Computed values

Compound  Space group  Theory  Remark  Magnetic moment [μB per atom]
barium bismuthate  No. 6  DFT (r2SCAN)  -  0.0
Ca15AgGe16N32  No. 82  DFT (r2SCAN)  -  0.0
Sc2Hf10Ga4C7Br  No. 166  DFT (r2SCAN)  -  0.0
Bi3(TeO6)(BO3)  No. 173  DFT (r2SCAN)  -  0.0
Ce3Si3N  Cmcm  DFT (r2SCAN)  -  0.5
Mg3Si2Te6  No. 163  DFT (r2SCAN)  -  0.0
ThAgAsO  No. 67  DFT (r2SCAN)  -  0.0
CaLa31O32Se8S16  Pmm2  DFT (r2SCAN)  -  0.0
AuVO3  No. 57  DFT (r2SCAN)  -  0.0
molybdenum trifluoride  No. 221  r2SCAN+U+rVV10  -  0.0
Ga2SnBi2  No. 139  r2SCAN+rVV10  -  0.0
Ca3GdCuPd11O16  No. 8  DFT (r2SCAN)  the magnetic order is undecided  0.2
K2Gd4MgHf2O12  No. 15  DFT (r2SCAN)  the magnetic order is undecided  0.0
Ag15AlSn7TcSe8S16  P1  r2SCAN+rVV10  -  0.0
In6Al29P36H3  No. 156  DFT (r2SCAN)  -  0.0
CsNaAgSeCl  No. 36  r2SCAN+rVV10  -  0.0
Pb5O8  C2/m  hybrid DFT (HSE06)  -  0.0
YBiSc2(BO3)4  No. 148  DFT (r2SCAN)  -  0.0
Sc2TeSe2  Fdd2  r2SCAN+rVV10  -  0.0
CuGeSbTe  No. 113  r2SCAN+rVV10  -  0.0
molybdenum pentoxide  No. 59  r2SCAN+U  -  0.0
Bi31MoAs16S32  No. 6  r2SCAN+rVV10  -  0.0
Ag4Bi4O4S5  I4/mmm  r2SCAN+rVV10  -  0.0
PdTe15S7O52(SO4)  No. 1  r2SCAN+rVV10  -  0.0